{"formula": "α-cristobalite SiO2(101) with single silanols (one OH per surface Si) at 4.9 per nm²", "case": "reaction O-Co(C5H5)* + iPrOH → O-Co(OiPr)* + CpH (co-reactant's ligand exchange; following O-H* + CoCp2 → O-Co(C5H5)* + CpH; the grafted Co is bonded to one O and one OH of the surface), 1.63 nm² cell", "xc": "rev-vdW-DF2//r²SCAN+rVV10", "remark": "not checked against measurements; its electronic state is in doubt; the reference surface isn't in its lowest form; the reference surface relaxed to a lower form", "binding energy before reaction (negative if bound) [eV]": -0.99}